First-principles data

Hf2TaW3 (11-20) (No. 164) by r2SCAN meta-GGA → vacuum work function 4.66 eV
CGeTa2 (10-12) (No. 194) by r2SCAN meta-GGA → vacuum work function 4.02 eV